## an O vacancy near the interface of SiO2 on 4H-SiC(1-100), 1.2 Å into the amorphous SiO2 from interface 2, at a site bonded to 2 Si, Fermi level at the VBM of 4H-SiC, against O2 molecules
HSE06 results
remark: one site in one model; not checked against measurements
E^f (q = +2): 5.48 eV
E^f (q = +1): 5.71 eV
E^f (q = 0): 5.77 eV

## interstitial F in a-InGaZnO4 at a reduced density of 4.75 g/cm³, fluoride site in the -1 state, F bound to 3 Zn (1.96, 2.15, 2.27 Å), E_F at the CB edge, vs. ½F2
HSE06 results
remark: a learned potential made the glass; not checked against measurements; one site in one model
defect formation energy E^f[X^q] for q = -1: -3.53 eV

## Cl on O's site in amorphous In-Ga-Zn oxide (In:Ga:Zn = 2:3:1), at an O site originally bonded to Ga at 1.94 Å, Ga at 2.06 Å, In at 2.23 Å, In at 2.37 Å, Fermi level at the conduction band minimum, against ½Cl2 and ½O2
HSE06 results
remark: a learned potential made the glass; not checked against measurements; one site in one model; includes a lasting rearrangement of the glass
defect formation energy E^f[X^q] for q = -1: 2.28 eV

## CCH2CHCCCH2CHC adsorbed on Ir(111)
rev-vdW-DF2 results
remark: this method missed its lab check
ΔE_form (ref. CH4(g) and H2(g)): 6.91 eV

## SiHN(CH3)2/C49-TiSi2(021) (Si-terminated, a < c < b)
r2SCAN+rVV10//rev-vdW-DF2 results
remark: the same calculation in rev-vdW-DF2 missed its lab check
formation energy referenced to gas-phase CH4, NH3, SiH4 and H2: 0.61 eV

## CH2OH on the (321) surface of molybdenum
RPBE//rev-vdW-DF2 results
remark: the same calculation in rev-vdW-DF2 missed its lab check
ΔE_form with CH4, H2O and H2 gases as the energy reference: 0.98 eV

## Mo(OH)Cl bound to the (001) face of β-Mo2N terminated by both molybdenum and nitrogen
r2SCAN+rVV10//rev-vdW-DF2 results
remark: the same calculation in rev-vdW-DF2 missed its lab check
formation energy taking Mo(s), HCl(g), H2O(g) and H2(g) as the reference states: -2.29 eV

## CHCHC adsorbed on Al-terminated Al3Ta(110)
rev-vdW-DF2 results
remark: this method missed its lab check
ΔE_form (ref. CH4(g) and H2(g)): 3.75 eV

## CH2N on the (111) surface of rhodium
r2SCAN+rVV10//rev-vdW-DF2 results
remark: the same calculation in rev-vdW-DF2 missed its lab check; the slab's lower magnetic state isn't used
ΔE_form with CH4, NH3 and H2 gases as the energy reference: 1.09 eV

## substitutional N at the O site in a-InGaZnO with In:Ga:Zn = 2:1:2, where the host O had bonds of 1.96 Å to Zn and 2.10, 2.18 and 2.33 Å to In, Fermi level at the bottom of the conduction band, with respect to 1/2 N2 and 1/2 O2
HISS results
remark: a learned potential made the glass; not checked against measurements, and a related check on crystals missed; one site in one model; may include the glass's own relaxation
defect formation energy E^f[X^q] for q = -1: 4.08 eV

## Ru(CH2C(CH)CH2)(CO)3 on Ru(10-11)
RPBE//rev-vdW-DF2 results
remark: the same calculation in rev-vdW-DF2 missed its lab check
formation energy taking Ru(s), CH4(g), H2O(g) and H2(g) as the reference states: 8.95 eV

## Cu(acac) adsorbed on Cu(111), acac: acetylacetonate
rev-vdW-DF2 results
remark: this method missed its lab check
formation energy taking Cu(s), CH4(g), H2O(g) and H2(g) as the reference states: 5.26 eV

## interstitial O in amorphous In-Zn oxide (In:Zn = 1:1), at a site where it rests at charge 0 as a peroxide ion, with O bonded to Zn at 2.12 Å, In at 2.19 Å, and O bonded to In at 2.25 Å, In at 2.34 Å, In at 2.55 Å, Fermi level at the conduction band minimum, against ½O2
HSE06 results
remark: a learned potential made the glass; not checked against measurements, and a related check on crystals missed; one site in one model
defect formation energy E^f[X^q] for q = 0: 0.66 eV

## ring fragment cyclo[CH2CH2CH2CH2CH] adsorbed on the Si-terminated CoSi2(111) facet
r2SCAN+rVV10//rev-vdW-DF2 results
remark: the same calculation in rev-vdW-DF2 missed its lab check
ΔE_form (ref. CH4(g) and H2(g)): 3.63 eV

## Al(CH3CH(CH2)CH3) adsorbed on Al-terminated Al3Ti(110)
RPBE//rev-vdW-DF2 results
remark: the same calculation in rev-vdW-DF2 missed its lab check
formation energy referenced to solid Al and gas-phase CH4 and H2: 2.81 eV

## CH2C(O)CHC(CH2)O/NiSi(010) (Ni/Si-terminated, axis convention b < a < c)
rev-vdW-DF2 results
remark: this method missed its lab check
ΔE_form with CH4, H2O and H2 gases as the energy reference: 3.46 eV

## substitutional N at the O site in a-InGaZnO with In:Ga:Zn = 1:1:2, site: O, original coordination: 2 Ga (1.84, 1.88 Å) + 1 Zn (1.97 Å), Fermi level: CBM, reference states: ½N2 and ½O2
HISS results
remark: a learned potential made the glass; not checked against measurements, and a related check on crystals missed; a single hole may be bound too weakly; one site in one model
defect formation energy E^f[X^q] for q = 0: 4.46 eV

## Al/Ni-terminated NiAl(110) with adsorbed CH3N(CH3)CH2CHN(CH3)CH3
optB88-vdW//rev-vdW-DF2 results
remark: the same calculation in rev-vdW-DF2 missed its lab check
ΔE_form with CH4, NH3 and H2 gases as the energy reference: 4.73 eV

## N/Ti-terminated TiN(100) with adsorbed Ti(HBr)(NH2)Br2
rev-vdW-DF2 results
remark: this method missed its lab check
formation energy taking Ti(s), HBr(g), NH3(g) and H2(g) as the reference states: -5.96 eV

## RhI2 adsorbed on Si-terminated MnP-type RhSi(011) (axes b < a < c)
optB88-vdW//rev-vdW-DF2 results
remark: the same calculation in rev-vdW-DF2 missed its lab check
formation energy referenced to solid Rh and gas-phase HI and H2: -3.15 eV

## interstitial H in amorphous In-Ga oxide (In:Ga = 1:2), mean over 6 sites with 2 In around the site, Fermi level at the conduction band minimum, against ½H2
HSE06 results
remark: a learned potential made the glass; not checked against measurements
energy of formation at charge -1, taking only the hydride form for charge -1: 0.94 eV

## an O vacancy holding one H in amorphous In-Ga-Zn oxide (In:Ga:Zn = 2:1:1), mean over sites, Fermi level at the conduction band minimum, against ½O2 and ½H2
HSE06 (relaxed in HSE06) results
remark: a learned potential made the glass; not checked against measurements
defect formation energy E^f[X^q] for q = +1: 3.11 eV

## CH3NH adsorbed on Ni(111)
r2SCAN+rVV10//rev-vdW-DF2 results
remark: the same calculation in rev-vdW-DF2 missed its lab check
ΔE_form with CH4, NH3 and H2 gases as the energy reference: 0.48 eV

## interstitial O2 in amorphous Ga-Zn-O (Ga:Zn = 1:1), cavity-adjacent site, triplet η¹-O2 when q = 0, terminal O not metal-coordinated, bound O at r(Zn–O) = 2.39 Å, E_C − E_F = 0, relative to O2(g)
HISS results
remark: a learned potential made the glass; not checked against measurements, and a related check on crystals missed; without dispersion; one site in one model
defect formation energy E^f[X^q] for q = 0: 1.48 eV
defect formation energy E^f[X^q] for q = -1: 0.12 eV
defect formation energy E^f[X^q] for q = -2: -1.49 eV

## adsorbed AlBrCl3 on the Al-terminated γ-TiAl(110) surface
r2SCAN+rVV10//rev-vdW-DF2 results
remark: the same calculation in rev-vdW-DF2 missed its lab check; the slab's lower magnetic state isn't used
formation energy taking Al(s), HBr(g), HCl(g) and H2(g) as the reference states: -6.37 eV

## interstitial Cl in amorphous In-Ga-Zn oxide (In:Ga:Zn = 1:1:4), mean over sites, Fermi level at the conduction band minimum, against ½Cl2
HSE06 results
remark: a learned potential made the glass; not checked against measurements
defect formation energy E^f[X^q] for q = -1: -1.15 eV

## CH3N on the (0001) surface of cobalt
RPBE//rev-vdW-DF2 results
remark: the same calculation in rev-vdW-DF2 missed its lab check
ΔE_form with CH4, NH3 and H2 gases as the energy reference: 1.24 eV

## SiF2I adsorbed on Si-terminated ZrSi2(021) (axes c < a < b)
r2SCAN+rVV10//rev-vdW-DF2 results
remark: the same calculation in rev-vdW-DF2 missed its lab check
formation energy referenced to gas-phase HF, SiH4, HI and H2: -4.46 eV

## substitutional N at the O site in a-InGaZnO with In:Ga:Zn = 5:1:6, O site with O–In bonds of 2.14, 2.20 and 2.21 Å before defect formation, ε_F at the CBM, μ = ½E(N2) and ½E(O2)
r2SCAN results
remark: a learned potential made the glass; not checked against measurements, and a related check on crystals missed; a single hole may be bound too weakly; one site in one model
defect formation energy E^f[X^q] for q = 0: 4.79 eV

## Ni-terminated δ-Ni2Si(100) (axes b < a < c) with adsorbed cyclo[CCHCHCHCH]
rev-vdW-DF2 results
remark: this method missed its lab check
ΔE_form (ref. CH4(g) and H2(g)): 5.41 eV

## Cl on O's site in amorphous Ga-Zn oxide (Ga:Zn = 2:1), at an O site originally bonded to Ga at 1.84 Å, Ga at 1.86 Å, Ga at 1.87 Å, Fermi level at the conduction band minimum, against ½Cl2 and ½O2
DD-PBE0 results
remark: a learned potential made the glass; not checked against measurements; one site in one model
defect formation energy E^f[X^q] for q = +1: 4.27 eV

## oxygen vacancy in amorphous In–Ga–Zn–O (In:Ga:Zn = 4:1:1), mean over sites, E_F = E_CBM, vs. ½O2
HISS results
remark: a learned potential made the glass; not checked against measurements; some of its traps are shallow in r2SCAN, and may ionise in a larger cell
defect formation energy E^f[X^q] for q = 0: 3.92 eV